Simulation summary

[LAK on r2SCAN geometries] amorphous InGaZnO4 with a low mass density of 5.53 g cm⁻³, Ga atom (bonded to 5 O at 1.87 to 2.06 Å), defect-free, quenched sample 1 (remark: such values missed their lab check; a learned potential made the glass; the sign means little, as η is near 1): ⁷¹Ga quadrupole coupling C_Q (eQV_zz/h) = 16.7 MHz